Computed values

GGA-PBEsol run on Sc6PtSe2 [P-62m] finished: stiffness matrix element C33 = 125.6 GPa, stiffness matrix element C44 = 61.81 GPa, VRH Poisson's ratio = 0.309, longitudinal acoustic velocity (polycrystalline average) = 4.857 km s⁻¹, aggregate shear-wave velocity V_S = 2.555 km s⁻¹, Debye temperature derived from elastic moduli = 315.9 K
r²SCAN run on tetragonal ZrAgSi₂ [P4/nmm, tetragonal] finished: stiffness matrix element C33 = 170.3 GPa, stiffness matrix element C44 = 82.67 GPa, VRH Poisson's ratio = 0.246, longitudinal acoustic velocity (polycrystalline average) = 6.032 km s⁻¹, aggregate shear-wave velocity V_S = 3.501 km s⁻¹, Debye temperature derived from elastic moduli = 449.9 K
GGA-PBEsol run on hexagonal TiAgAl [P6₃/mmc, hexagonal] finished: stiffness matrix element C33 = 176.6 GPa, stiffness matrix element C44 = 51.06 GPa, VRH Poisson's ratio = 0.290, longitudinal acoustic velocity (polycrystalline average) = 5.683 km s⁻¹, aggregate shear-wave velocity V_S = 3.089 km s⁻¹, Debye temperature derived from elastic moduli = 405.9 K
HSE run on trigonal Rb₃ClBr₂ [P3̄m1, trigonal] finished: stiffness matrix element C33 = 19.54 GPa, stiffness matrix element C44 = 10.14 GPa, VRH Poisson's ratio = 0.274, longitudinal acoustic velocity (polycrystalline average) = 2.714 km s⁻¹, aggregate shear-wave velocity V_S = 1.514 km s⁻¹, Debye temperature derived from elastic moduli = 146.1 K
GGA-PBEsol run on hexagonal CaCdOS [P6₃mc, hexagonal], at the lattice parameters of CaZnOS finished: stiffness matrix element C33 = 133.8 GPa, stiffness matrix element C44 = 23.98 GPa, VRH Poisson's ratio = 0.398, longitudinal acoustic velocity (polycrystalline average) = 5.568 km s⁻¹, aggregate shear-wave velocity V_S = 2.289 km s⁻¹, Debye temperature derived from elastic moduli = 300.1 K
r²SCAN run on tetragonal VIrGe [P4̄2m, tetragonal] finished: stiffness matrix element C33 = 263.7 GPa, stiffness matrix element C44 = 78.43 GPa, VRH Poisson's ratio = 0.338, longitudinal acoustic velocity (polycrystalline average) = 5.228 km s⁻¹, aggregate shear-wave velocity V_S = 2.587 km s⁻¹, Debye temperature derived from elastic moduli = 339.7 K
HSE run on tetragonal Ir₄Cd₃Si [I4/mmm, tetragonal] finished: stiffness matrix element C33 = 262.9 GPa, stiffness matrix element C44 = 41.54 GPa, VRH Poisson's ratio = 0.370, longitudinal acoustic velocity (polycrystalline average) = 4.271 km s⁻¹, aggregate shear-wave velocity V_S = 1.941 km s⁻¹, Debye temperature derived from elastic moduli = 261.4 K
r²SCAN run on hexagonal Ti₄InAs₃ [P6₃/mmc, hexagonal] finished: stiffness matrix element C33 = 164.3 GPa, stiffness matrix element C44 = 89.20 GPa, VRH Poisson's ratio = 0.267, longitudinal acoustic velocity (polycrystalline average) = 5.598 km s⁻¹, aggregate shear-wave velocity V_S = 3.156 km s⁻¹, Debye temperature derived from elastic moduli = 396.2 K
r²SCAN run on trigonal Sr₂SnTe₃ [P3̄m1, trigonal], at the lattice parameters of Ca₂SnTe₃ finished: stiffness matrix element C33 = 78.17 GPa, stiffness matrix element C44 = 48.02 GPa, VRH Poisson's ratio = 0.289, longitudinal acoustic velocity (polycrystalline average) = 4.019 km s⁻¹, aggregate shear-wave velocity V_S = 2.188 km s⁻¹, Debye temperature derived from elastic moduli = 227.1 K
HSE run on rhombohedral Mg₃Ni₂In₂ [R3̄m, rhombohedral] finished: stiffness matrix element C33 = 113.7 GPa, stiffness matrix element C44 = 31.61 GPa, VRH Poisson's ratio = 0.321, longitudinal acoustic velocity (polycrystalline average) = 4.479 km s⁻¹, aggregate shear-wave velocity V_S = 2.298 km s⁻¹, Debye temperature derived from elastic moduli = 294.7 K
r²SCAN+D3(BJ) run on trigonal ReW₃Se₇Te [P3m1, trigonal] finished: stiffness matrix element C33 = 52.69 GPa, stiffness matrix element C44 = 16.54 GPa, VRH Poisson's ratio = 0.213
GGA-PBEsol run on rhombohedral Pb₂ZnSnS₄ [R3̄m, rhombohedral] finished: stiffness matrix element C33 = 100.7 GPa, stiffness matrix element C44 = 30.56 GPa, VRH Poisson's ratio = 0.418
WC run on wurtzite BeTe [P6₃mc, hexagonal] finished: stiffness matrix element C33 = 138.4 GPa, stiffness matrix element C44 = 33.00 GPa, VRH Poisson's ratio = 0.227, longitudinal acoustic velocity (polycrystalline average) = 4.712 km s⁻¹, aggregate shear-wave velocity V_S = 2.799 km s⁻¹, Debye temperature derived from elastic moduli = 328.8 K
HSE run on Zr3TiC2Sn2 [P3m1] finished: stiffness matrix element C33 = 254.2 GPa, stiffness matrix element C44 = 102.9 GPa, VRH Poisson's ratio = 0.239, longitudinal acoustic velocity (polycrystalline average) = 6.059 km s⁻¹, aggregate shear-wave velocity V_S = 3.550 km s⁻¹, Debye temperature derived from elastic moduli = 455.3 K
r²SCAN run on tetragonal HfPd₉Sn₂ [P4/mmm, tetragonal] finished: stiffness matrix element C33 = 243.6 GPa, stiffness matrix element C44 = 83.85 GPa, VRH Poisson's ratio = 0.320, longitudinal acoustic velocity (polycrystalline average) = 4.744 km s⁻¹, aggregate shear-wave velocity V_S = 2.441 km s⁻¹, Debye temperature derived from elastic moduli = 323.3 K
HSE run on MgZrAg [P4/nmm] finished: stiffness matrix element C33 = 84.22 GPa, stiffness matrix element C44 = 61.79 GPa, VRH Poisson's ratio = 0.245, longitudinal acoustic velocity (polycrystalline average) = 4.587 km s⁻¹, aggregate shear-wave velocity V_S = 2.665 km s⁻¹, Debye temperature derived from elastic moduli = 320.8 K
r²SCAN run on Rh2In2Sn [P-3m1] finished: stiffness matrix element C33 = 221.7 GPa, stiffness matrix element C44 = 55.81 GPa, VRH Poisson's ratio = 0.321, longitudinal acoustic velocity (polycrystalline average) = 4.660 km s⁻¹, aggregate shear-wave velocity V_S = 2.393 km s⁻¹, Debye temperature derived from elastic moduli = 298.4 K
r²SCAN run on rhombohedral MgSc₂GeO₆ [R3, rhombohedral] finished: stiffness matrix element C33 = 243.8 GPa, stiffness matrix element C44 = 90.61 GPa, VRH Poisson's ratio = 0.276, longitudinal acoustic velocity (polycrystalline average) = 8.151 km s⁻¹, aggregate shear-wave velocity V_S = 4.531 km s⁻¹, Debye temperature derived from elastic moduli = 683.3 K
GGA-PBEsol run on trigonal SrMnSeO₆ [P312, trigonal] finished: stiffness matrix element C33 = 140.8 GPa, stiffness matrix element C44 = 46.87 GPa, maximum local spin moment = 2.615 μB, magnetocrystalline anisotropy energy (positive for an easy axis) = 0.010 meV/atom, K_MCA (> 0 for an easy axis) = 0.122 MJ/m³, orbital moment of the most magnetic element = -0.020 μB
HSE run on tetragonal Ba₄Mg₃Li [P4/mmm, tetragonal] finished: stiffness matrix element C33 = 25.14 GPa, stiffness matrix element C44 = 12.60 GPa, VRH Poisson's ratio = 0.207
HSE run on tetragonal ZrAgGe₂ [P4/nmm, tetragonal] finished: stiffness matrix element C33 = 162.6 GPa, stiffness matrix element C44 = 71.77 GPa, VRH Poisson's ratio = 0.258, longitudinal acoustic velocity (polycrystalline average) = 5.080 km s⁻¹, aggregate shear-wave velocity V_S = 2.900 km s⁻¹, Debye temperature derived from elastic moduli = 366.2 K
r²SCAN run on hexagonal VRh₇ [P6̄m2, hexagonal] finished: stiffness matrix element C33 = 514.0 GPa, stiffness matrix element C44 = 87.80 GPa, VRH Poisson's ratio = 0.311, longitudinal acoustic velocity (polycrystalline average) = 6.120 km s⁻¹, aggregate shear-wave velocity V_S = 3.203 km s⁻¹, Debye temperature derived from elastic moduli = 447.0 K
r²SCAN run on tetragonal Hf₃Ga₂ [P4/mbm, tetragonal] finished: stiffness matrix element C33 = 158.9 GPa, stiffness matrix element C44 = 108.8 GPa, VRH Poisson's ratio = 0.250, longitudinal acoustic velocity (polycrystalline average) = 4.453 km s⁻¹, aggregate shear-wave velocity V_S = 2.571 km s⁻¹, Debye temperature derived from elastic moduli = 317.9 K
r²SCAN run on B13C2 [R-3m] finished: stiffness matrix element C33 = 474.0 GPa, stiffness matrix element C44 = 113.5 GPa, VRH Poisson's ratio = 0.209, longitudinal acoustic velocity (polycrystalline average) = 13.56 km s⁻¹, aggregate shear-wave velocity V_S = 8.223 km s⁻¹, Debye temperature derived from elastic moduli = 1387 K
r²SCAN run on rhombohedral TlGaF₆ [R3̄, rhombohedral], at the lattice parameters of InGaF₆ finished: stiffness matrix element C33 = 88.89 GPa, stiffness matrix element C44 = 48.60 GPa, longitudinal acoustic velocity (polycrystalline average) = 3.512 km s⁻¹, aggregate shear-wave velocity V_S = 2.033 km s⁻¹, Debye temperature derived from elastic moduli = 286.3 K
GGA-PBEsol run on tetragonal W₂NbGe₂ [P4/mbm, tetragonal] finished: stiffness matrix element C33 = 295.2 GPa, stiffness matrix element C44 = 128.6 GPa, VRH Poisson's ratio = 0.350, longitudinal acoustic velocity (polycrystalline average) = 4.931 km s⁻¹, aggregate shear-wave velocity V_S = 2.366 km s⁻¹, Debye temperature derived from elastic moduli = 316.7 K
HSE run on rhombohedral RaSnCl₆ [R3̄, rhombohedral] finished: stiffness matrix element C33 = 60.20 GPa, stiffness matrix element C44 = 12.59 GPa, VRH Poisson's ratio = 0.303, longitudinal acoustic velocity (polycrystalline average) = 2.543 km s⁻¹, aggregate shear-wave velocity V_S = 1.353 km s⁻¹, Debye temperature derived from elastic moduli = 147.8 K
r²SCAN run on Cs4K2SbP [P-6m2] finished: stiffness matrix element C33 = 21.97 GPa, stiffness matrix element C44 = 5.01 GPa, VRH Poisson's ratio = 0.294, longitudinal acoustic velocity (polycrystalline average) = 2.412 km s⁻¹, aggregate shear-wave velocity V_S = 1.302 km s⁻¹, Debye temperature derived from elastic moduli = 120.2 K
vdW-DF2 run on tetragonal MgCoPb [P4/nmm, tetragonal] finished: stiffness matrix element C33 = 80.49 GPa, stiffness matrix element C44 = 16.53 GPa, VRH Poisson's ratio = 0.295
HSE run on tetragonal LaOs₂Cd₂C [P4/mmm, tetragonal] finished: stiffness matrix element C33 = 194.4 GPa, stiffness matrix element C44 = 80.75 GPa, VRH Poisson's ratio = 0.276, longitudinal acoustic velocity (polycrystalline average) = 4.805 km s⁻¹, aggregate shear-wave velocity V_S = 2.675 km s⁻¹, Debye temperature derived from elastic moduli = 339.0 K
GGA-PBEsol run on trigonal MgMnTeO₆ [P312, trigonal] (remark: not the ground state) finished: stiffness matrix element C33 = 157.0 GPa, stiffness matrix element C44 = 54.98 GPa, maximum local spin moment = 2.645 μB, magnetocrystalline anisotropy energy (positive for an easy axis) = 0.014 meV/atom, K_MCA (> 0 for an easy axis) = 0.214 MJ/m³, orbital moment of the most magnetic element = -0.020 μB
r²SCAN run on tetragonal LaPt₃Ge [P4mm, tetragonal] finished: stiffness matrix element C33 = 216.7 GPa, stiffness matrix element C44 = 57.37 GPa, VRH Poisson's ratio = 0.325, longitudinal acoustic velocity (polycrystalline average) = 3.944 km s⁻¹, aggregate shear-wave velocity V_S = 2.009 km s⁻¹, Debye temperature derived from elastic moduli = 249.6 K